| Formula | System | Functional | Remark | Result |
|---|---|---|---|---|
| a-InGaZnO (In:Ga:Zn = 2:1:3) | Zn atom (bonded to 4 O; 3.35 Å from the defect) at an O vacancy holding one H (charge +1; as H on metal; the missing O was bonded to 3 In; nearest metals In at 2.1 Å, In at 2.2 Å, In at 2.6 Å, Ga at 2.7 Å and Ga at 3.2 Å) | r2SCAN | such values missed their lab check; a learned potential made the glass | quadrupole coupling C_Q of ⁶⁷Zn 22.7 MHz; field-gradient asymmetry η 0.73 |
| amorphous In-Ga-Zn oxide (In:Ga:Zn = 1:1:2) | Zn atom (bonded to 4 O; 3.21 Å from the defect) at an O vacancy holding one H (charge -1; as H on metal; the missing O was bonded to 1 In, 1 Ga and 1 Zn; nearest metals Ga at 1.7 Å, In at 2.2 Å, Zn at 2.4 Å, Zn at 3.1 Å and Zn at 3.2 Å) | r2SCAN | such values missed their lab check; a learned potential made the glass; it may ionize in a larger cell; metals trap two of the electrons, and in HSE06 such forms are almost never as stable as charge +1 | quadrupole coupling C_Q of ⁶⁷Zn -19.3 MHz; field-gradient asymmetry η 0.43 |
| amorphous In-Ga-Zn oxide (In:Ga:Zn = 1:3:6) | Zn atom (with a share of the trapped electrons; neighbours O at 1.98, 2.01 and 2.16 Å; nearest metal Zn at 2.55 Å; 1.67 Å from the defect) at an O vacancy (charge 0; the missing O was bonded to 1 In, 1 Ga and 2 Zn; nearest metals Zn at 1.6 Å, Zn at 1.7 Å, In at 2.2 Å, Ga at 2.4 Å and Zn at 2.8 Å) | LAK on r2SCAN geometries | such values missed their lab check; a learned potential made the glass | quadrupole coupling C_Q of ⁶⁷Zn 21.9 MHz; field-gradient asymmetry η 0.50 |
| amorphous oxide of In and Zn in the atomic ratio 2:1 | Zn atom (bonded to 4 O; 3.13 Å from the defect) at an O vacancy holding one H (charge +1; as H on metal; the missing O was bonded to 3 In and 1 Zn; nearest metals In at 2.0 Å, Zn at 2.2 Å, In at 2.2 Å, In at 2.7 Å and Zn at 3.3 Å) | HSE06 on r2SCAN geometries | such values missed their lab check; a learned potential made the glass | quadrupole coupling C_Q of ⁶⁷Zn 25.8 MHz |
| amorphous Ga-Zn oxide (Ga:Zn = 2:1) | Zn atom (bonded to 4 O; 3.50 Å from the defect) at an O vacancy holding one H (charge -1; as H on metal; the missing O was bonded to 2 Ga and 2 Zn; nearest metals Ga at 1.6 Å, Ga at 2.1 Å, Zn at 2.4 Å, Zn at 3.3 Å and Zn at 3.4 Å) | HSE06 on r2SCAN geometries | such values missed their lab check; a learned potential made the glass; metals trap two of the electrons; includes a lasting rearrangement of the glass; the sign means little, as η is near 1 | quadrupole coupling C_Q of ⁶⁷Zn -14.5 MHz |
| amorphous Ga-Zn oxide (Ga:Zn = 1:5) | Zn atom (bonded to 4 O at 1.93 to 2.10 Å), defect-free, quenched sample 4 | r2SCAN | such values missed their lab check; a learned potential made the glass | quadrupole coupling C_Q of ⁶⁷Zn 11.5 MHz; field-gradient asymmetry η 0.81 |
| a-InGaZnO (In:Ga:Zn = 10:1:1) | Zn atom (bonded to 4 O and 1 H; to 4 O without the defect; 1.87 Å from the defect) at an O vacancy holding two H (charge +2; as one H on metal and a hydroxyl; the missing O was bonded to 2 Ga and 1 Zn; nearest metals Ga at 1.8 Å, Zn at 1.9 Å, Ga at 2.8 Å, Ga at 3.2 Å and In at 3.5 Å) | r2SCAN | such values missed their lab check; a learned potential made the glass | quadrupole coupling C_Q of ⁶⁷Zn 5.7 MHz; field-gradient asymmetry η 0.05 |
| a-InGaZnO (In:Ga:Zn = 2:3:1) | Zn atom (bonded to 4 O at 1.85 to 2.13 Å), pristine, quenched model 8 | r2SCAN | such values missed their lab check; a learned potential made the glass | quadrupole coupling C_Q of ⁶⁷Zn -33.5 MHz; field-gradient asymmetry η 0.36 |
| a-InGaZnO (In:Ga:Zn = 5:1:3) | Zn atom (bonded to 4 O; 2.05 Å from the defect) at an O vacancy (charge +2; the missing O was bonded to 1 In, 1 Ga and 1 Zn; nearest metals Ga at 1.8 Å, Zn at 2.1 Å, In at 2.4 Å, Zn at 3.3 Å and In at 3.4 Å) | r2SCAN | such values missed their lab check; a learned potential made the glass | quadrupole coupling C_Q of ⁶⁷Zn 44.8 MHz; field-gradient asymmetry η 0.82 |
| amorphous oxide of In and Zn in the atomic ratio 1:2 | Zn atom (bonded to 4 O; 2.99 Å from the defect) at an O vacancy holding two H (charge 0; as two H on metals; the missing O was bonded to 1 In and 3 Zn; nearest metals Zn at 1.8 Å, In at 1.8 Å, Zn at 2.2 Å, Zn at 2.7 Å and In at 3.2 Å) | LAK on r2SCAN geometries | such values missed their lab check; a learned potential made the glass | quadrupole coupling C_Q of ⁶⁷Zn -12.9 MHz |
| amorphous oxide of Ga and Zn in the atomic ratio 1:2 | Zn atom (bonded to 4 O; 3.92 Å from the defect) at interstitial H (charge -1; as H on metal; nearest metals Zn at 1.6 Å, Zn at 1.7 Å, Zn at 2.9 Å, Zn at 3.1 Å and Ga at 3.2 Å) | HSE06 on r2SCAN geometries | such values missed their lab check; a learned potential made the glass; usually not the lowest form at this charge | quadrupole coupling C_Q of ⁶⁷Zn 20.0 MHz |
| amorphous oxide of Ga and Zn in the atomic ratio 1:1 | Zn atom (with a share of the trapped electrons; neighbours O at 1.91 and 1.99 Å; nearest metal Ga at 2.35 Å; 4.66 Å from the defect) at interstitial H (charge -1; as a hydroxyl; nearest metals Ga at 2.5 Å, Zn at 2.6 Å, Zn at 2.7 Å, Ga at 2.7 Å and Ga at 3.6 Å) | r2SCAN | such values missed their lab check; a learned potential made the glass; metals trap two of the electrons; includes a lasting rearrangement of the glass | quadrupole coupling C_Q of ⁶⁷Zn 39.6 MHz; field-gradient asymmetry η 0.37 |